Within HSE06 on r2SCAN geometries, a Zn atom (bonded to 4 O; 2.66 Å from the defect) at interstitial H (charge -1; as H on metal; nearest metals Ga at 1.6 Å, Ga at 1.8 Å, Ga at 2.6 Å, Zn at 2.7 Å and Zn at 3.4 Å) in a-InGaZnO4 (low density, 5.24 g/cc) (remark: such values missed their lab check; a learned potential made the glass; usually not the lowest form at this charge) is found to have an electric quadrupole interaction constant C_Q(⁶⁷Zn) of 20.6 MHz.